compound	symmetry	case	observed	functional	result
CuPt2	P-3m1	at the lattice parameters of Al2Cu	-	r²SCAN	DOS near E_F (about ±0.2 eV) 1.149 states/eV per atom; average band velocity magnitude at E_F 3.989 10⁵ m/s
rocksalt magnesium sulfide	Fm-3m	uniaxial strain ε = +3% along [001]	unstrained MgS (cubic, Fm-3m): density = 2.68 g/cm³ (theoretical density)	GGA-PBEsol	crystallographic density D_x 2.646 g/cm3; mean nearest-neighbour distance 2.575 Å; minimum first-shell coordination distance d_min of S 2.575 Å; longest center-to-vertex distance in the S coordination polyhedron 2.668 Å; mean lateral strain ε_lat -0.576 %